Crystal  Space group  Method  Result  lab value
CdPo  No. 225  r2SCAN+rVV10  magnetic moment 0.00 Bohr magnetons per atom  -
Zn$_2$In$_2$S$_5$  No. 160  HSE06 hybrid DFT  calculated band gap 0.86 eV  band gap = 2.5 eV (IIIa, 300 K, direct, E perpendicular to c, reflection)
chalcopyrite CdSiP$_2$  -  a calculation of effective masses (r2SCAN on HSE06's structure, without spin-orbit coupling)  average effective mass of holes 0.46 m₀; DOS effective mass of electrons m$_{de}$ 0.38 m₀; m*$_e$ along the lightest axis 0.30 m₀; electron effective mass in the heaviest direction 0.64 m₀; CB to CB+1 separation ΔE at the CBM k-point 0.66 eV; density of states effective mass of holes m$_{dh}$ 0.45 m₀  hole mass = 0.7 m_e (chalcopyrite)
KCoC$_4$O$_4$  No. 146  a learned potential, harmonic, on a structure that the potential relaxed and DFT didn't  lowest zone-center optical phonon frequency (MLIP, imaginary shown as negative) -5 1/cm; ω$_{max}$(Γ) (MLIP, no LO-TO splitting) 2051 1/cm; MLIP-predicted frequency of the softest cell-doubling mode (negative for an unstable mode) -37 1/cm; imaginary soft-mode frequency from an ML potential (most negative value, 0 if none) -37 1/cm; maximum phonon frequency (machine-learning potential) 2061 1/cm  -